DFT results

[vdW-DF-cx] ordered HgGa1.5Al0.5In (#71): density of states within about 0.2 eV of the Fermi level = 0.336 states/eV per atom
[PBEsol] Co4 Fe1 Sn1 Zn2 (#123): calculated band gap = 0.0 eV
[MS1] Hg1 Se2 Sn4 Te3 (#160) (remark: doubtful: it includes the strain energy of another functional's geometry): formation energy = -0.2 eV per atom
[HSE06+D3(BJ)] S4 Te2 V1 Zr2 (#8), +4.5% shear strain between [010] and [001]: largest spin moment on one atom = 1.810 μB